Computed values

BaPm2F8 [C2/m] / r2SCAN / electron DOS effective mass 1.1 m₀ / CB effective density of states at 300 K 2.9e+19 per cm³ / splitting between the lowest and second-lowest conduction bands 0.50 eV / hole effective mass 11 m₀ / hole density-of-states effective mass 11 m₀ / VB effective density of states at 300 K 8.8e+20 per cm³
Pt2AuSi4 [R-3m] / r2SCAN / width of the hyperbolic region 0.00 eV / interband ε2 averaged over 800–2500 nm 27